First-principles data

Experimentally, Mg2Si (Fm-3m) has a refractive index of 4 (at 550 nm, approximate value). HSE06 hybrid DFT predicts that cubic dimagnesium silicide (remark: doubtful) has a refractive index n (λ = 193 nm) of 0.490. r2SCAN meta-GGA gives sodium tetrathioarsenate (space group Pmn2$_{1}$, No. 31) (remark: doubtful: two programs disagree under PBEsol) a refractive index n (λ = 193 nm) of 2.311. TM predicts that Cd1 Mg1 Te2 (space group P4/mmm, No. 123) (remark: doubtful) has a refractive index n (λ = 193 nm) of 1.263.